{"formula": "lone Mn ad-atom on V(110)", "xc": "PBEsol", "remark": "functionals disagree on its spin", "nearest-neighbor V distance at the saddle point of the minimum-barrier hop [Å]": 2.30, "hTS of the easiest hop (zero at the clean surface's outermost atom) [Å]": 1.79, "net atomic charge from Bader analysis at the saddle of the easiest hop [e]": -0.21, "magnitude of the adatom's Hirshfeld spin moment at the transition state of the lowest-barrier hop [Bohr magnetons]": 3.33}
{"formula": "ferroelectric Pca2_1 HfO2(001) film sandwiched between W(110) electrodes under short-circuit conditions", "case": "8 cation planes thick, bcc W strained to fit the film, abrupt single-domain model, polarization counted from cubic fluorite, with 1/2 O added and 1/2 H added for each outermost cation at its top interface, polarized away from the top interface", "xc": "r²SCAN+rVV10", "remark": "the same calculation in HSE06 missed its lab check", "φBn at the interface where P points from the electrode into the film [eV]": 2.06, "EC − EF at the interface that the polarisation points towards [eV]": 2.37, "hole Schottky barrier height with polarization pointing away from the interface [eV]": 2.91, "EF − EV at the interface that the polarisation points towards [eV]": 2.60}
{"formula": "h-boron nitride", "case": "complex formed by a N vacancy defect and B-site C, at the measured lattice, charge +1, spin 1/2, about C2v symmetry, nucleus: B with 3 N at 1.42 to 1.48 Å, 2.42 Å from the atom with the most spin, mean of 2 alike", "xc": "HSE06", "remark": "in a test radical the isotropic part was over 25% off the all-electron value", "isotropic component of the boron-11 hyperfine interaction [MHz]": 26.0, "¹¹B anisotropic hyperfine constant b (A∥ = a + 2b) [MHz]": 3.09}
{"formula": "the reaction SiH3N(CH3)2* → SiH2N(CH3)2* + H* on Si-terminated C54-TiSi2(111) precovered with 10.3 Cl per nm²", "case": "1.36 nm² cell", "xc": "harmonic transition-state theory on RPBE//rev-vdW-DF2", "remark": "the surface itself rearranges; the layer rearranges into a lower form than its reference; it may split as it lands; the layer has a lower arrangement that the search missed; counts from the reactant's rearranged layer; the top may be too high, as its layer is in a higher form than the reactant's; may include a further rebuilding of the surface; may be too fast, as any rise to the separated fragments isn't counted; the reactant is unbound in this method, so this means little", "200 °C forward rate constant, log10(k/s⁻¹)": -10.3, "300 °C forward rate constant, log10(k/s⁻¹)": -6.3, "400 °C forward rate constant, log10(k/s⁻¹)": -3.4}
{"formula": "wet-etch step in which NH3 in water breaks the Si–Si bond of the SiH3-SiH3 model of silicon", "case": "direct mechanism with no adduct intermediate, 3 additional explicit waters, etchant concentration 1 mol/L", "xc": "ωB97M-V/SMD//B3LYP-D4", "remark": "this method missed its lab check", "electronic energy of the first intermediate relative to the separated reactants (with the bond broken and a new group on the center) [kJ/mol]": 78.8, "relative electronic energy of the second intermediate (bond cleaved, new group at the center, separated reactants set to zero) [kJ/mol]": 49.1, "TS3 electronic energy relative to the sum of the isolated reactant energies (2-fold H transfer) [kJ/mol]": 70.4}
{"formula": "MoOCl3* → MoCl3* + O* on Mo(110) precovered with 10.7 NH/nm²", "case": "surface cell area 1.12 nm²", "xc": "harmonic transition-state theory on r²SCAN+rVV10//rev-vdW-DF2", "remark": "the same calculation in rev-vdW-DF2 missed its lab check on clean surfaces' barriers; the layer rearranges into a higher form than its reference, and a lower one may exist; it may split as it lands; may be too fast, as any rise to the separated fragments isn't counted; further bonds break past the saddle", "200 °C forward rate constant, log10(k/s⁻¹)": 0.6, "300 °C forward rate constant, log10(k/s⁻¹)": 2.7, "400 °C forward rate constant, log10(k/s⁻¹)": 4.2}
{"formula": "reaction Ti(CH3CH(CH3)O)(CH3C(CH3)O)* → Ti(CH3CH(CH3)O)* + CH3C(CH3)O* on Si/Ti-terminated Ti5Si3(0001)", "xc": "harmonic transition-state theory on optB88-vdW//rev-vdW-DF2", "remark": "the same calculation in rev-vdW-DF2 missed its lab check on barriers; the program warned about an electronic state; the saddle has no imaginary mode on a rigid slab", "200 °C forward rate constant, log10(k/s⁻¹)": 7.0, "300 °C forward rate constant, log10(k/s⁻¹)": 8.0, "400 °C forward rate constant, log10(k/s⁻¹)": 8.6, "lg(k_rev/s⁻¹) at 300 °C, site-normalised, unit coverages": 8.9}
{"formula": "m-hafnium oxide", "case": "complex formed by H in an interstitial position and Hf-site Sn, total spin moment of 1 μB in the 0 charge state and 0 μB in the -1 charge state, with a metastable structure in the -1 charge state", "xc": "r²SCAN", "remark": "one charge is never the lowest (negative U); such values missed their lab check", "reorganisation energy λ for q = 0, starting at the q = -1 equilibrium geometry [eV]": 1.11, "Huang–Rhys factor S for relaxation in charge state 0 from the geometry of charge state -1": 22, "effective vibrational energy ħΩ of the charge 0 state along the 0/-1 configuration coordinate [meV]": 44, "reorganisation energy λ for q = -1, starting at the q = 0 equilibrium geometry [eV]": 1.01, "Huang–Rhys factor S for relaxation in charge state -1 from the geometry of charge state 0": 21, "effective vibrational energy ħΩ of the charge -1 state along the 0/-1 configuration coordinate [meV]": 42}
{"formula": "P4mm KNbO3(001) slab between two LaO-terminated LaNiO3(001) electrodes held at the same potential", "case": "17 cation planes thick, ending in NbO2, cubic perovskite LaNiO3 strained to fit the film, started as one domain, polarity named as it started", "xc": "LDA on r²SCAN+rVV10 geometries", "remark": "not checked against measurements; the film split into two opposed domains, so its polarization and field are only means; sensitive to the k-mesh; carriers spilled into the film in r2SCAN+rVV10, so barriers and fields reflect a pinned band edge, not the interface; rough, as the potential in the film isn't linear", "out-of-plane E-field in the film (negative if depolarizing) [MV/cm]": -0.1}
{"formula": "clean Ge(111) 2×2 surface with Ge adatoms", "case": "neutral Te atom on Ge's site, 1.66 nm² surface cell", "xc": "r²SCAN+rVV10", "remark": "this method missed its lab check; includes a rearrangement of the surface", "segregation energy from layer 6 to the adatom position, negative if favored [eV]": -2.44, "segregation energy from the sixth atomic layer to the top atomic layer (a site that bears an adatom), negative if favourable [eV]": -2.03, "segregation energy from the sixth atomic layer to the top atomic layer (a threefold site), negative if favourable [eV]": -2.12, "segregation energy from the 6th to the 2nd atomic layer, negative if favorable [eV]": -1.23, "E(layer 3) − E(layer 6) [eV]": -0.71}
{"formula": "amorphous multicomponent oxide with In, Ga and Zn cations in a mole ratio of 1:1:2", "case": "O atom (bonded to 1 Ga and 2 Zn; to 2 Ga and 1 Zn without the defect; 3.38 Å from the defect) at interstitial H (charge -1; as H on metal; nearest metals Ga at 1.6 Å, In at 2.2 Å, Zn at 2.6 Å, Zn at 2.7 Å and Ga at 3.6 Å)", "xc": "LAK on r²SCAN geometries", "remark": "such values missed their lab check; a learned potential made the glass; usually not the lowest form at this charge; includes a lasting rearrangement of the glass", "oxygen-17 quadrupolar coupling C_Q [MHz]": 4.57}
{"formula": "SiH3Cl* on Mo3Si(110) (Si-terminated) with 17.7 F per nm² pre-adsorbed", "case": "surface cell area 1.35 nm²", "xc": "rev-vdW-DF2", "remark": "this method missed its lab check on clean surfaces; the surface itself rearranges", "adsorbate binding energy (negative = attractive) [eV]": -0.26}